Formula & Space group & System & Theory & Result \\
\hline
MgZn3Te4 & Amm2 & +1.5% biaxial strain in the (001) plane, other dimensions held & r2SCAN & mean nearest-neighbor separation 2.692 Å; d_min(Zn–first shell) 2.666 Å; longest Zn–neighbour distance in the first coordination sphere 2.714 Å \\
rhombohedral Ga₃In₃Sc₂O₁₂ & #146 & keeping the Sc₂Al₃In₃O₁₂ lattice & PBEsol & mean nearest-neighbor separation 1.971 Å; mean distance between the gallium site and the 6 closest atoms 1.994 Å \\
lead(II) iodide (PbI₂) & - & two-dimensional (2D) nanosheet & PBEsol & mean nearest-neighbor separation 3.215 Å; thickness t measured between outermost atomic centres 3.724 Å; cell length a 4.539 Å; mean distance between the iodine site and the 3 closest atoms 3.215 Å \\
ScPb2NbO6 & Pmm2 & +1.6% uniaxial strain along [010], other dimensions held & r2SCAN & mean nearest-neighbor separation 2.045 Å; longest Nb–neighbour distance in the first coordination sphere 2.034 Å \\
platinum dioxide (PtO₂) & - & two-dimensional (2D) nanosheet, in-plane εxx = εyy = +0.8% & PBEsol & mean nearest-neighbor separation 2.034 Å; thickness t measured between outermost atomic centres 1.838 Å; d_min(Pt–first shell) 2.034 Å; longest Pt–neighbour distance in the first coordination sphere 2.034 Å \\
NiSi & Pnma & on the lattice of PtSi & PBEsol & mean nearest-neighbor separation 2.385 Å; mean distance between the nickel site and the 10 closest atoms 2.666 Å \\
orthorhombic H₃AlO₃ & #19 & (001) in-plane biaxial strain of +2%, no out-of-plane cell relaxation & PBE & mean nearest-neighbor separation 1.125 Å; d_min(H–first shell) 0.985 Å; longest H–neighbour distance in the first coordination sphere 0.998 Å \\
tetragonal Sn₃ZnO₄ & #107 & under uniaxial strain of +2% in the [001] direction, other dimensions fixed & PBE+D3(BJ) & mean nearest-neighbor separation 2.102 Å; d_min(Zn–first shell) 2.020 Å; longest Zn–neighbour distance in the first coordination sphere 2.020 Å \\
monoclinic Zr₂CN & #12 & (001) in-plane biaxial strain of +3.6%, no out-of-plane cell relaxation & PBE & mean nearest-neighbor separation 2.341 Å; d_min(Zr–first shell) 2.339 Å; longest Zr–neighbour distance in the first coordination sphere 2.453 Å \\
TiPdSi2 & Pmc21 & +1% biaxial strain in the (100) plane, other dimensions held & PBEsol & mean nearest-neighbor separation 2.463 Å; d_min(Pd–first shell) 2.454 Å; longest Pd–neighbour distance in the first coordination sphere 2.818 Å \\
VSe2 & - & sheet & PBE & mean nearest-neighbor separation 2.497 Å; thickness t measured between outermost atomic centres 3.158 Å; mean distance between the selenium site and the 3 closest atoms 2.497 Å \\
ZrSn2PtSe8 & - & sheet, +2.25% biaxial strain in its plane & PBEsol & mean nearest-neighbor separation 2.599 Å; thickness t measured between outermost atomic centres 3.147 Å; d_min(Sn–first shell) 2.707 Å; longest Sn–neighbour distance in the first coordination sphere 2.730 Å \\